Simulation summary

Compound	Case	Functional	Remark	Result
a-In–Ga–Zn–O with cation ratio In:Ga:Zn = 5:1:3	O atom (bonded to 2 In and 2 Zn at 2.04 to 2.14 Å), sample 6, generated by quenching, no defect introduced	r2SCAN with semicore states	such values missed their lab check; a learned potential made the glass	NQCC C_Q for ¹⁷O 4.43 MHz
CHCHCH* dissociation to C$_{2}$H$_{2}$* + CH* on Ni$_{2}$Al$_{3}$(10$\bar{1}$1)-Al	-	optB88-vdW//rev-vdW-DF2	the same calculation in rev-vdW-DF2 missed its lab check; a much lower path may exist	forward barrier E$_{a}$,fwd, referenced to the adsorbed reactant 1.53 eV